When the (110) surface plane of Sn₂Mg (C2/m) (6.1 Å thick layer) is calculated with r2SCAN meta-GGA, the work function is 3.83 eV.